Calculations on Si–N bond cleavage in the silicon nitride cluster model Si(NH2)(OH)2-NH2 by two HF molecules in aqueous solution (associative reaction path, 1 M etchant as a preformed complex, 3 added explicit waters) with ωB97M-V/C-PCM//B3LYP-D4 (remark: this method missed its lab check) yield a ΔG of the reactant complex vs. separated reactants (25 °C) of -12.4 kJ mol⁻¹, a first transition-state free energy referenced to the reactants at infinite separation (silicon–fluorine bond formation, 25 °C) of 1.5 kJ mol⁻¹, a ΔG(INT1, adduct) at 25 °C relative to separated reactants of -44.9 kJ mol⁻¹, a Gibbs free energy change from the isolated reactants to the second transition state (involving 2 H transfers) at 25 °C of -33.9 kJ mol⁻¹, a Gibbs free energy change from the separated reactants to the second intermediate, an adduct, at 25 °C of -79.7 kJ mol⁻¹ and a relative Gibbs energy of the third transition state (Si-F bond formation, 25 °C, separated reactants = 0) of -40.7 kJ mol⁻¹.
Calculations on the aqueous cleavage of the Si-Si bond of SiH(OH)-Si on an edge of a ten-atom cage cut from silicon and capped with H, as on a (100) face (a cluster model of silicon) by acid hydrolysis with H3O⁺ (3 further explicit waters, etchant at 1 mol/L, direct path with no adduct) with ωB97M-V/C-PCM//B3LYP-D4 (remark: this method missed its lab check; probably too high, as the hydronium must stay beside the bond) yield a ΔG of the reactant complex vs. separated reactants (25 °C) of 34.5 kJ mol⁻¹, a Gibbs free energy of TS1 (Si–O formation, Si–Si cleavage and H transfer) relative to the separated reactants at 25 °C of 156.5 kJ mol⁻¹, a Gibbs free energy of the intermediate (bond cleaved, new group on the central atom) relative to the separated reactants at 25 °C of 150.6 kJ mol⁻¹ and a Gibbs energy ΔG of the post-reactive complex relative to the reactants at infinite separation (25 °C) of -22.5 kJ mol⁻¹.
Calculations on hydrolytic cleavage of the indium–oxygen bond of the In2O3 model compound In(OH)2(H2O)-OIn(OH)2(H2O) by H2O in an aqueous medium (hydrolytic cleavage in neat water with 3 additional explicit waters) with r2SCAN-D4/SMD//B3LYP-D4 (remark: this method missed its lab check; includes the metal's uptake of water; the metal may hold too few waters; forms with a further bridge, which can be much lower, were left out) yield a ΔG of the reactant complex vs. separated reactants (25 °C) of -62.6 kJ mol⁻¹, a Gibbs free energy of activation for In–O bond cleavage at 25 °C relative to the separated reactants of -34.3 kJ mol⁻¹ and a Gibbs energy ΔG of the post-reactive complex relative to the reactants at infinite separation (25 °C) of -39.7 kJ mol⁻¹.
With ωB97M-V/C-PCM//B3LYP-D4, we obtain for the aqueous cleavage of the Si-O bond of SiF3-OSi(OH)3 (a cluster model of SiO2) by acid hydrolysis with H3O⁺ (4 further explicit waters, etchant at 1 mol/L, associative path) (remark: this method missed its lab check; probably too high, as the hydronium must stay beside the bond) a ΔG of the reactant complex vs. separated reactants (25 °C) of 32.8 kJ mol⁻¹, a first transition-state free energy referenced to the reactants at infinite separation (silicon–oxygen bond formation, 25 °C) of 50.8 kJ mol⁻¹, a ΔG(INT1, adduct) at 25 °C relative to separated reactants of 40.8 kJ mol⁻¹, a Gibbs free energy change from the separated reactants to the second intermediate, an adduct, at 25 °C of 60.5 kJ mol⁻¹, a free energy of the H-transfer transition state TS3 relative to the isolated reactants at 25 °C of 67.9 kJ mol⁻¹ and a G(INT3, adduct) − G(separated reactants) at 25 °C of 62.6 kJ mol⁻¹.
With ωB97M-V/SMD//B3LYP-D4, we obtain for the aqueous cleavage of the Si-As bond of SiH2(OH)-AsH2 (a cluster model of arsenic-doped silicon) by OH⁻ with N(CH3)4⁺ (associative reaction path, 1 M etchant as a preformed complex, 3 added explicit waters) (remark: this method missed its lab check) a ΔG of the reactant complex vs. separated reactants (25 °C) of -22.1 kJ mol⁻¹, a G_rel of the Si–O bond-forming, H-transfer transition state TS1 (25 °C, zero at separated reactants) of 37.8 kJ mol⁻¹, a ΔG(INT1, adduct) at 25 °C relative to separated reactants of -8.1 kJ mol⁻¹, a Gibbs free energy of the second intermediate (bond cleaved, new group on the central atom) relative to the separated reactants at 25 °C of -44.9 kJ mol⁻¹, a free energy of the H-transfer transition state TS3 relative to the isolated reactants at 25 °C of -31.1 kJ mol⁻¹ and a Gibbs energy ΔG of the post-reactive complex relative to the reactants at infinite separation (25 °C) of -79.5 kJ mol⁻¹.
Calculations on Ge–O bond cleavage in Ge(OGeH3)2(OH)-OGeH3 (a cluster model of GeO2) by H3PO4 in aqueous solution (extra explicit waters: 3, etchant: 1 M, mechanism: associative) with ωB97M-V/C-PCM//B3LYP-D4 (remark: this method missed its lab check) yield a ΔG of the reactant complex vs. separated reactants (25 °C) of 5.8 kJ mol⁻¹, a first transition-state free energy referenced to the reactants at infinite separation (germanium–oxygen bond formation, 25 °C) of 14.1 kJ mol⁻¹, a ΔG(INT1, adduct) at 25 °C relative to separated reactants of 5.0 kJ mol⁻¹, a Gibbs free energy change from the isolated reactants to the second transition state (involving 2 H transfers) at 25 °C of 45.6 kJ mol⁻¹, a Gibbs free energy change from the separated reactants to the second intermediate, an adduct, at 25 °C of 16.8 kJ mol⁻¹ and a Gibbs free energy of TS3 (Ge-O bond cleavage) relative to the separated reactants at 25 °C of 28.8 kJ mol⁻¹.
Calculations on the Si-Si bond-breaking attack of HF2⁻(aq) on the Si(OH)3-SiH2SiH3 cluster model of silicon (extra explicit waters: 3, etchant: 1 M, mechanism: associative) with PBE0-D3(BJ)/SMD//B3LYP-D4 (remark: this method missed its lab check) yield a ΔG of the reactant complex vs. separated reactants (25 °C) of 6.0 kJ mol⁻¹, a first transition-state free energy referenced to the reactants at infinite separation (silicon–fluorine bond formation, 25 °C) of 55.4 kJ mol⁻¹, a Gibbs energy of the addition intermediate at 25 °C measured from the isolated reactants of 29.3 kJ mol⁻¹, a G_rel(TS2) for Si-Si scission and H transfer (T = 25 °C, isolated reactants = 0) of 50.4 kJ mol⁻¹ and a Gibbs energy ΔG of the post-reactive complex relative to the reactants at infinite separation (25 °C) of -89.3 kJ mol⁻¹.
With PBE0-D3(BJ)/SMD//B3LYP-D4, we obtain for acid hydrolysis of the Si-C bond of SiF3-C2H5 by H3O⁺ in water (cluster model of an as-deposited or plasma-treated low-k film) (extra explicit waters: 3, etchant: 1 M, mechanism: associative) (remark: this method missed its lab check; probably too high, as the hydronium must stay beside the bond) a ΔG of the reactant complex vs. separated reactants (25 °C) of 35.1 kJ mol⁻¹, a Gibbs energy of the addition intermediate at 25 °C measured from the isolated reactants of 70.5 kJ mol⁻¹, a Gibbs energy of the second transition state relative to the separated reactants (Si-O forms, Si-C breaks and 3 H transfers, 25 °C) of 175.8 kJ/mol and a Gibbs energy ΔG of the post-reactive complex relative to the reactants at infinite separation (25 °C) of -28.5 kJ mol⁻¹.
With LC-ωPBE-D3(BJ)/SMD//B3LYP-D4, we obtain for the reaction of HCl with the zirconium silicate model compound ZrF3-OSi(OH)3 to break the Zr–O bond under aqueous conditions (route starting with metal binding of the new group, in 1 M pre-associated etchant with 3 extra explicit solvent waters) (remark: this method missed its lab check; includes the metal's uptake of water; the metal may hold too few waters; forms with a further bridge, which can be much lower, were left out) a ΔG of the reactant complex vs. separated reactants (25 °C) of -63.1 kJ mol⁻¹, a first transition-state free energy referenced to the reactants at infinite separation (zirconium–chlorine bond formation, 25 °C) of -20.6 kJ mol⁻¹, a free energy of intermediate 1 (bond not yet cleaved, new ligand other than water bound to the metal) at 25 °C with respect to the separated reactants of -51.1 kJ mol⁻¹, a Gibbs free energy of the second intermediate (bond intact, new non-water ligand on the metal) relative to the separated reactants at 25 °C of -63.3 kJ mol⁻¹, a Gibbs free energy of TS3 (Zr-O bond cleavage) relative to the separated reactants at 25 °C of -37.4 kJ mol⁻¹ and a Gibbs energy ΔG of the post-reactive complex relative to the reactants at infinite separation (25 °C) of -64.2 kJ mol⁻¹.
With PBE0-D3(BJ)/SMD//B3LYP-D4, we obtain for hydrolysis of the Si–N bond in the silicon nitride cluster model SiF3-NHSiH3 by water in aqueous solution (no explicit water beyond the model, etchant concentration 1 mol·L⁻¹, associative mechanism) (remark: this method missed its lab check) a ΔG of the reactant complex vs. separated reactants (25 °C) of 17.8 kJ mol⁻¹, a G_rel of the Si–O bond-forming, H-transfer transition state TS1 (25 °C, zero at separated reactants) of 98.0 kJ mol⁻¹, a Gibbs energy of the addition intermediate at 25 °C measured from the isolated reactants of -22.8 kJ mol⁻¹, a Gibbs energy of the Si–N cleavage transition state (TS2) at 25 °C measured from the reactants at infinite separation of -4.1 kJ mol⁻¹ and a Gibbs energy ΔG of the post-reactive complex relative to the reactants at infinite separation (25 °C) of -21.0 kJ mol⁻¹.
Calculations on the aqueous-phase Ge-H cleavage reaction between HF and the Ge(GeH3)(SiH3)2-H cluster representing SiGe (explicit solvation by 3 extra waters, 1 molar etchant, direct channel, not via an adduct) with LC-ωPBE-D3(BJ)/SMD//B3LYP-D4 (remark: this method missed its lab check) yield a ΔG of the reactant complex vs. separated reactants (25 °C) of 28.9 kJ mol⁻¹, an activation free energy ΔG‡ for Ge–H scission with Ge–F bond formation and H transfer at 25 °C (referenced to infinitely separated reactants) of 151.8 kJ mol⁻¹ and a Gibbs energy ΔG of the post-reactive complex relative to the reactants at infinite separation (25 °C) of 27.7 kJ mol⁻¹.
Calculations on H2O2/NH3 oxidation of the Ge-Ge bond in GeH(OH)2-GeH3, a cluster model of germanium, in water (multi-step oxidation pathway, 3 extra explicit waters, 1 mol L⁻¹ pre-associated etchant) with LC-ωPBE-D3(BJ)/SMD//B3LYP-D4 (remark: this method missed its lab check) yield a ΔG of the reactant complex vs. separated reactants (25 °C) of 25.2 kJ mol⁻¹, a Gibbs energy of the addition intermediate at 25 °C measured from the isolated reactants of 46.6 kJ mol⁻¹, a Gibbs free energy of TS2 (Ge–O formation, Ge–Ge and O–O cleavage, H transfer) relative to the separated reactants at 25 °C of 136.1 kJ mol⁻¹ and a Gibbs energy ΔG of the post-reactive complex relative to the reactants at infinite separation (25 °C) of -346.5 kJ mol⁻¹.
With ωB97M-V/SMD//B3LYP-D4, we obtain for water-induced Si–Si bond scission in the SiH2(SiH3)-SiH3 cluster model of silicon in aqueous solution (+2 explicit H2O, pure H2O, direct, no adduct) (remark: this method missed its lab check) a ΔG of the reactant complex vs. separated reactants (25 °C) of 24.0 kJ mol⁻¹, a ΔG(TS) relative to separated reactants (Si–O formation, Si–Si scission, H transfer, 25 °C) of 151.3 kJ mol⁻¹ and a Gibbs energy ΔG of the post-reactive complex relative to the reactants at infinite separation (25 °C) of -44.9 kJ mol⁻¹.
With r2SCAN-D4/SMD//B3LYP-D4, we obtain for the aqueous cleavage of the Sn-O bond of Sn(CH3)(OH)2-OSn(OH)2CH3 (a cluster model of a tin-oxo resist) by acetic acid (plus 3 explicit H2O, etchant conc. 1 M, route beginning with attachment of the incoming group to the metal) (remark: this method missed its lab check; includes the metal's uptake of water; the metal may hold too few waters; forms with a further bridge, which can be much lower, were left out) a ΔG of the reactant complex vs. separated reactants (25 °C) of -38.8 kJ mol⁻¹ and a free energy at 25 °C of the intermediate with the bond unbroken and a new non-aqua ligand on the metal centre, relative to the isolated reactants of -50.8 kJ mol⁻¹.
Calculations on aq. HO2⁻ oxidation of Si(OH)3-SiH2F (Si-Si bond, Si cluster model) (3 additional explicit water molecules, 1 M etchant, stepwise oxidation) with PBE0-D3(BJ)/SMD//B3LYP-D4 (remark: this method missed its lab check) yield a ΔG of the reactant complex vs. separated reactants (25 °C) of -18.3 kJ mol⁻¹, a G_rel of the Si–O bond-forming, H-transfer transition state TS1 (25 °C, zero at separated reactants) of -11.3 kJ mol⁻¹, a Gibbs energy change on forming the intermediate (bond not yet broken) from the isolated reactants at 25 °C of -41.5 kJ mol⁻¹, a Gibbs free energy change from the free reactants to the second transition state (Si–O bond forms as the Si–Si and O–O bonds break, with 3 hydrogen transfers) at 25 °C of -14.3 kJ mol⁻¹ and a Gibbs energy ΔG of the post-reactive complex relative to the reactants at infinite separation (25 °C) of -587.6 kJ mol⁻¹.
Calculations on the GeH2(SiH3)-SiH3 + HO2⁻ reaction in aqueous solution (Ge–Si bond oxidation, SiGe cluster model) (4 additional explicit water molecules, 1 M etchant, stepwise oxidation) with LC-ωPBE-D3(BJ)/SMD//B3LYP-D4 (remark: this method missed its lab check) yield a ΔG of the reactant complex vs. separated reactants (25 °C) of 19.3 kJ mol⁻¹, a first transition-state free energy referenced to the reactants at infinite separation (silicon–oxygen bond formation, 25 °C) of 33.2 kJ mol⁻¹, a G_rel of the first intermediate (uncleaved bond) at 25 °C, referenced to the free reactants of 29.2 kJ mol⁻¹, a Gibbs energy of the Ge–Si cleavage transition state (TS2) at 25 °C measured from the reactants at infinite separation of 74.1 kJ mol⁻¹, a G(INT2) − G(separated reactants) at 25 °C (bond cleaved, no new bond in its place) of 40.2 kJ mol⁻¹ and a Gibbs energy of the third transition state relative to the separated reactants (Ge-O forms, O-O breaks and H transfer, 25 °C) of 72.0 kJ/mol.
With PBE0-D3(BJ)/SMD//B3LYP-D4, we obtain for the aqueous Si(GeH3)(OH)2-GeH3 + HF2⁻ reaction (Si–Ge cleavage, SiGe cluster model) (microsolvated with 1 extra H2O, 1 mol·L⁻¹ etchant, associative (via adduct)) (remark: this method missed its lab check; with so few waters the separated reactants lie too high, so the etchant seems too reactive) a ΔG of the reactant complex vs. separated reactants (25 °C) of 4.8 kJ mol⁻¹, a first transition-state free energy referenced to the reactants at infinite separation (silicon–fluorine bond formation, 25 °C) of 51.6 kJ mol⁻¹, a ΔG(INT1, adduct) at 25 °C relative to separated reactants of 30.8 kJ mol⁻¹, a Gibbs energy of the Si–Ge cleavage transition state (TS2) at 25 °C measured from the reactants at infinite separation of 45.1 kJ mol⁻¹, a Gibbs free energy of the second intermediate (bond cleaved, new group on the central atom) relative to the separated reactants at 25 °C of 22.5 kJ mol⁻¹ and a ΔG‡ of TS3 (step with 2 H transfers) with respect to the separated reactants at 25 °C of 20.7 kJ mol⁻¹.
Calculations on the breaking of the Ge-Si bond in a cluster model of SiGe, GeH2(SiH3)-SiH3, on reaction with F⁻ in the aqueous phase (no further explicit waters, etchant at 1 mol/L, direct path with no adduct) with LC-ωPBE-D3(BJ)/SMD//B3LYP-D4 (remark: this method missed its lab check; with so few waters the separated reactants lie too high, so the etchant seems too reactive) yield a ΔG of the reactant complex vs. separated reactants (25 °C) of 18.1 kJ mol⁻¹ and a Gibbs energy ΔG of the post-reactive complex relative to the reactants at infinite separation (25 °C) of 110.2 kJ mol⁻¹.
With PBE0-D3(BJ)/SMD//B3LYP-D4, we obtain for the aqueous Hf(OH)3-OHf(OH)3 + OH⁻ reaction (Hf–O cleavage, HfO2 cluster model) (4 extra explicit H2O, [etchant] = 1 M, hydrolysis pathway) (remark: this method missed its lab check; includes the metal's uptake of water; the metal may hold too few waters; forms with a further bridge, which can be much lower, were left out) a ΔG of the reactant complex vs. separated reactants (25 °C) of -122.1 kJ mol⁻¹, a Gibbs free energy of activation for Hf–O bond cleavage at 25 °C relative to the separated reactants of -64.3 kJ mol⁻¹ and a Gibbs energy ΔG of the post-reactive complex relative to the reactants at infinite separation (25 °C) of -103.3 kJ mol⁻¹.
With LC-ωPBE-D3(BJ)/SMD//B3LYP-D4, we obtain for the aqueous cleavage of the Si-O bond of Si(CH2OH)(OH)2-OSiH3 (a cluster model of a low-k film or a silane's monolayer) by HF2⁻ (extra explicit waters: 3, etchant: 1 M, mechanism: associative) (remark: this method missed its lab check) a ΔG of the reactant complex vs. separated reactants (25 °C) of 15.8 kJ mol⁻¹, a first transition-state free energy referenced to the reactants at infinite separation (silicon–fluorine bond formation, 25 °C) of 47.1 kJ mol⁻¹, a Gibbs energy of the addition intermediate at 25 °C measured from the isolated reactants of 33.2 kJ mol⁻¹, a ΔG_TS2 (Si-O breaking + H transfer, T = 25 °C, relative to the free reactants) of 48.9 kJ mol⁻¹ and a Gibbs energy ΔG of the post-reactive complex relative to the reactants at infinite separation (25 °C) of 22.7 kJ mol⁻¹.
Calculations on the aqueous cleavage of the Si-O bond of SiF3-OSn(OH)3 (a cluster model of a silicate of Sn) by HF with H3O⁺ (3 further explicit waters, etchant at 1 mol/L, its parts already together, associative path) with r2SCAN-D4/SMD//B3LYP-D4 (remark: this method missed its lab check; includes the metal's uptake of water; the metal may hold too few waters; forms with a further bridge, which can be much lower, were left out) yield a ΔG of the reactant complex vs. separated reactants (25 °C) of -64.5 kJ mol⁻¹, a G_rel of the Si–F bond-forming, H-transfer transition state TS1 (25 °C, zero at separated reactants) of -43.6 kJ mol⁻¹, a ΔG(INT1, adduct) at 25 °C relative to separated reactants of -65.6 kJ mol⁻¹, a relative free energy of the second transition structure (H transfer) at 25 °C, with the sum of the isolated reactants set to zero of -50.5 kJ mol⁻¹, a Gibbs free energy change from the separated reactants to the second intermediate, an adduct, at 25 °C of -57.6 kJ mol⁻¹ and a relative Gibbs energy of the third transition state (Si-O bond formation, 25 °C, separated reactants = 0) of -45.5 kJ mol⁻¹.
Calculations on the breaking of the germanium-germanium bond in Ge(GeH3)2F-GeH3 (a molecular model of germanium) by the OH⁻ ion in water (extra explicit waters: 3, etchant: 1 M, mechanism: associative) with LC-ωPBE-D3(BJ)/SMD//B3LYP-D4 (remark: this method missed its lab check) yield a ΔG of the reactant complex vs. separated reactants (25 °C) of 26.4 kJ mol⁻¹, a ΔG(INT1, adduct) at 25 °C relative to separated reactants of -7.7 kJ mol⁻¹, a Gibbs free energy of the second intermediate (bond cleaved, new group on the central atom) relative to the separated reactants at 25 °C of 77.8 kJ mol⁻¹, a free energy of the H-transfer transition state TS3 relative to the isolated reactants at 25 °C of 93.8 kJ mol⁻¹ and a Gibbs energy ΔG of the post-reactive complex relative to the reactants at infinite separation (25 °C) of 12.8 kJ mol⁻¹.
Calculations on Ge–O bond cleavage in Ge(OH)3-OGe(OH)3 (a cluster model of GeO2) by HF in aqueous solution (extra explicit waters: 2, etchant: 1 M, mechanism: associative) with PBE0-D3(BJ)/SMD//B3LYP-D4 (remark: this method missed its lab check) yield a ΔG of the reactant complex vs. separated reactants (25 °C) of 9.5 kJ mol⁻¹, a G_rel of the Ge–F bond-forming, H-transfer transition state TS1 (25 °C, zero at separated reactants) of 40.3 kJ mol⁻¹, a ΔG(INT1, adduct) at 25 °C relative to separated reactants of 24.8 kJ mol⁻¹, a Gibbs free energy change from the separated reactants to the second intermediate, an adduct, at 25 °C of 16.7 kJ mol⁻¹ and a Gibbs energy ΔG of the post-reactive complex relative to the reactants at infinite separation (25 °C) of 10.6 kJ mol⁻¹.
Calculations on the aqueous oxidation of the Si-Si bond of SiH(OSiH3)2-SiH3 (a cluster model of silicon's native oxide) by H2SO5 (concerted oxidation pathway, 3 extra explicit waters, 1 mol L⁻¹ pre-associated etchant) with PBE0-D3(BJ)/SMD//B3LYP-D4 (remark: this method missed its lab check) yield a ΔG of the reactant complex vs. separated reactants (25 °C) of 25.3 kJ mol⁻¹, a transition-state Gibbs free energy relative to separated reactants, formation of 2 Si-O bonds with Si-Si and O-O cleavage and 2 H transfers at 25 °C of 94.4 kJ mol⁻¹ and a Gibbs energy ΔG of the post-reactive complex relative to the reactants at infinite separation (25 °C) of -502.3 kJ mol⁻¹.
Calculations on the aqueous oxidation of the Si-Si bond of SiH(OH)2-SiH3 (a cluster model of silicon) by H2O2 with F⁻ (3 further explicit waters, etchant at 1 mol/L, its parts already together, multistep oxidation) with LC-ωPBE-D3(BJ)/SMD//B3LYP-D4 (remark: this method missed its lab check) yield a ΔG of the reactant complex vs. separated reactants (25 °C) of 4.4 kJ mol⁻¹, a G_rel of the Si–O bond-forming, H-transfer transition state TS1 (25 °C, zero at separated reactants) of 58.9 kJ mol⁻¹, a Gibbs energy of the addition intermediate at 25 °C measured from the isolated reactants of 54.0 kJ mol⁻¹, a Gibbs free energy change from the free reactants to the second transition state (Si–O bond forms as the Si–Si and O–O bonds break, with 2 hydrogen transfers) at 25 °C of 81.6 kJ mol⁻¹ and a Gibbs energy ΔG of the post-reactive complex relative to the reactants at infinite separation (25 °C) of -529.3 kJ mol⁻¹.
Calculations on the aqueous Ga(OH)2(H2O)-OGa(OH)2(H2O) + HF2⁻ reaction (Ga–O cleavage, Ga2O3 cluster model) (plus 3 explicit H2O, etchant conc. 1 M, route beginning with attachment of the incoming group to the metal) with ωB97M-V/C-PCM//B3LYP-D4 (remark: this method missed its lab check; includes the metal's uptake of water; the metal may hold too few waters; forms with a further bridge, which can be much lower, were left out) yield a ΔG of the reactant complex vs. separated reactants (25 °C) of -12.1 kJ mol⁻¹, a first transition-state free energy referenced to the reactants at infinite separation (gallium–fluorine bond formation, 25 °C) of -8.7 kJ mol⁻¹ and a free energy of intermediate 1 (bond not yet cleaved, new ligand other than water bound to the metal) at 25 °C with respect to the separated reactants of -32.4 kJ mol⁻¹.
Calculations on the aqueous cleavage of the Hf-N bond of HfF3-NH2 (a cluster model of the oxidised surface of a nitride of Hf) by H3PO4 (3 further explicit waters, etchant at 1 mol/L, a path on which the metal first binds the new group) with ωB97M-V/C-PCM//B3LYP-D4 (remark: this method missed its lab check; includes the metal's uptake of water; the metal may hold too few waters) yield a ΔG of the reactant complex vs. separated reactants (25 °C) of -189.1 kJ mol⁻¹, a first transition-state free energy referenced to the reactants at infinite separation (hafnium–oxygen bond formation, 25 °C) of -164.1 kJ mol⁻¹, a free energy at 25 °C of the intermediate with the bond unbroken and a new non-aqua ligand on the metal centre, relative to the isolated reactants of -225.3 kJ mol⁻¹, a Gibbs energy of the Hf–N cleavage transition state (TS2) at 25 °C measured from the reactants at infinite separation of -176.8 kJ mol⁻¹ and a Gibbs energy ΔG of the post-reactive complex relative to the reactants at infinite separation (25 °C) of -237.5 kJ mol⁻¹.
Calculations on the aqueous cleavage of the Sn-O bond of Sn(CH3)(OH)2-OSn(OH)2CH3 (a cluster model of a tin-oxo resist) by HF2⁻ (3 further explicit waters, etchant at 1 mol/L, a path on which the metal first binds the new group) with LC-ωPBE-D3(BJ)/SMD//B3LYP-D4 (remark: this method missed its lab check; includes the metal's uptake of water; the metal may hold too few waters; forms with a further bridge, which can be much lower, were left out) yield a ΔG of the reactant complex vs. separated reactants (25 °C) of 2.0 kJ mol⁻¹, a free energy of intermediate 1 (bond not yet cleaved, new ligand other than water bound to the metal) at 25 °C with respect to the separated reactants of -38.5 kJ mol⁻¹, a Gibbs free energy change ΔG on going from the separated reactants to the second TS (Sn–F bond formation) at 25 °C of -14.9 kJ mol⁻¹, a Gibbs free energy of the second intermediate (bond intact, new non-water ligand on the metal) relative to the separated reactants at 25 °C of -56.4 kJ mol⁻¹, a Gibbs free energy of TS3 (Sn-O bond cleavage) relative to the separated reactants at 25 °C of -28.7 kJ mol⁻¹ and a Gibbs energy ΔG of the post-reactive complex relative to the reactants at infinite separation (25 °C) of -40.9 kJ mol⁻¹.
With r2SCAN-D4/SMD//B3LYP-D4, we obtain for the aqueous cleavage of the Si-O bond of Si(OH)3-OSO2OH (a cluster model of SiO2 in sulfuric acid) by H2PO4⁻ (3 further explicit waters, etchant at 1 mol/L, associative path) (remark: this method missed its lab check) a ΔG of the reactant complex vs. separated reactants (25 °C) of -71.1 kJ mol⁻¹, a first transition-state free energy referenced to the reactants at infinite separation (silicon–oxygen bond formation, 25 °C) of -41.2 kJ mol⁻¹, a Gibbs energy of the addition intermediate at 25 °C measured from the isolated reactants of -60.2 kJ mol⁻¹, a Gibbs energy of the Si–O cleavage transition state (TS2) at 25 °C measured from the reactants at infinite separation of -47.1 kJ mol⁻¹ and a Gibbs energy ΔG of the post-reactive complex relative to the reactants at infinite separation (25 °C) of -96.8 kJ mol⁻¹.
Calculations on the Si-Si bond-breaking attack of OH⁻(aq) on the Si(SiH3)2(OH)-SiH3 cluster model of silicon (extra explicit waters: 2, etchant: 1 M, mechanism: associative) with LC-ωPBE-D3(BJ)/SMD//B3LYP-D4 (remark: this method missed its lab check) yield a ΔG of the reactant complex vs. separated reactants (25 °C) of -27.4 kJ mol⁻¹, a G_rel of the Si–O bond-forming, H-transfer transition state TS1 (25 °C, zero at separated reactants) of 31.7 kJ mol⁻¹, a ΔG(INT1, adduct) at 25 °C relative to separated reactants of 18.6 kJ mol⁻¹, a Gibbs energy change from the separated reactants to transition state 2 (Si–Si bond scission) at 25 °C of 33.3 kJ mol⁻¹, a Gibbs free energy of the second intermediate (bond cleaved, new group on the central atom) relative to the separated reactants at 25 °C of 12.5 kJ mol⁻¹ and a free energy of the H-transfer transition state TS3 relative to the isolated reactants at 25 °C of 12.6 kJ mol⁻¹.
Calculations on hydrolytic cleavage of the silicon–oxygen bond of the SiO2 model compound Si(OH)2F-OSi(OH)3 by H2O in an aqueous medium (6 additional explicit water molecules, pure water, associative mechanism) with LC-ωPBE-D3(BJ)/SMD//B3LYP-D4 (remark: this method missed its lab check) yield a ΔG of the reactant complex vs. separated reactants (25 °C) of -1.9 kJ mol⁻¹, a first transition-state free energy referenced to the reactants at infinite separation (silicon–oxygen bond formation, 25 °C) of 27.9 kJ mol⁻¹, a ΔG(INT1, adduct) at 25 °C relative to separated reactants of 23.6 kJ mol⁻¹, a Gibbs free energy change from the separated reactants to the second intermediate, an adduct, at 25 °C of 35.7 kJ mol⁻¹, a free energy of the H-transfer transition state TS3 relative to the isolated reactants at 25 °C of 39.4 kJ mol⁻¹ and a G(INT3, adduct) − G(separated reactants) at 25 °C of 40.8 kJ mol⁻¹.
Calculations on the aqueous oxidation of the Al-P bond of AlCl2(H2O)-PH2 (a cluster model of AlP) by Br2 (3 further explicit waters, etchant at 1 mol/L, multistep oxidation) with ωB97M-V/C-PCM//B3LYP-D4 (remark: this method missed its lab check; includes the metal's uptake of water; the metal may hold too few waters) yield a ΔG of the reactant complex vs. separated reactants (25 °C) of -10.4 kJ mol⁻¹, a Gibbs energy of the intermediate relative to the separated reactants (with the bond whole and no new group other than water on the metal after the oxidant has split, 25 °C) of -262.7 kJ/mol, a Gibbs energy of the Al–P cleavage transition state (TS2) at 25 °C measured from the reactants at infinite separation of -257.6 kJ mol⁻¹ and a Gibbs energy ΔG of the post-reactive complex relative to the reactants at infinite separation (25 °C) of -285.0 kJ mol⁻¹.